Calculated properties

Within MS0, tetragonal BeO in P4_2/mnm (+1% uniaxial strain along [110]) is found to have an E_strained − E_unstrained of 0.717 meV/atom and a uniaxial stress (+ tensile, − compressive) of 3.630 GPa.

tetragonal PbTiO3 (-0.75% uniaxial strain along [110]) was studied in r2SCAN meta-GGA, where its E_strained − E_unstrained equals 0.138 meV/atom and its uniaxial stress (+ tensile, − compressive) equals -0.937 GPa.

monoclinic ordered Ge0.875Si0.125 in Cm (+2.25% shear strain between [100] and [010]) was studied in DFT (PBEsol), where its E_strained − E_unstrained equals 1.500 meV/atom and its shear component of the stress tensor equals 0.952 GPa.

Within DFT (PBEsol), BaSbO3 in R-3 (-0.75% biaxial strain in the (11-20) plane) is found to have an E_strained − E_unstrained of 0.830 meV/atom and an avg. in-plane stress (+ = tension) of -1.413 GPa.

cubic Fr2AgAsCl6 in Fm-3m (+2.4% biaxial strain in the (001) plane) was studied in r2SCAN meta-GGA, where its E_strained − E_unstrained equals 4.047 meV/atom and its avg. in-plane stress (+ = tension) equals 0.859 GPa.

orthorhombic tridymite (SiO2) in C222_1 (+1% biaxial strain in the (001) plane) was studied in r2SCAN+rVV10, where its E_strained − E_unstrained equals 0.618 meV/atom and its avg. in-plane stress (+ = tension) equals 0.686 GPa.

Within r2SCAN meta-GGA, triclinic Li2InAlSeS3 in P1 (+1.6% biaxial strain in the (001) plane) is found to have an E_strained − E_unstrained of 1.381 meV/atom and an avg. in-plane stress (+ = tension) of 0.611 GPa.

beta-Si3N4 in P6_3/m (-1% uniaxial strain along [0001]) was studied in SG4, where its E_strained − E_unstrained equals 1.697 meV/atom and its uniaxial stress (+ tensile, − compressive) equals -5.047 GPa.

Within PET-MAD-S 1.6 (machine-learned potential), rhombohedral FrLuSe2 in R-3m (+1.6% biaxial strain in the (10-10) plane, other dimensions held) is found to have an E_strained − E_unstrained of 4.268 meV/atom and an avg. in-plane stress (+ = tension) of 1.265 GPa.

NaBC in P63/mmc (+3% biaxial strain in the (0001) plane) was studied in r2SCAN meta-GGA, where its E_strained − E_unstrained equals 28.48 meV/atom and its avg. in-plane stress (+ = tension) equals 15.06 GPa.

Within r2SCAN meta-GGA, orthorhombic B3NP2 in Imm2 (+1.5% uniaxial strain along [010]) is found to have an E_strained − E_unstrained of 3.199 meV/atom and a uniaxial stress (+ tensile, − compressive) of 7.248 GPa.

tetragonal Rb2ZnGeSe4 in I-42m (-2% biaxial strain in the (100) plane) was studied in BEEF-vdW, where its E_strained − E_unstrained equals 4.310 meV/atom and its avg. in-plane stress (+ = tension) equals -1.130 GPa.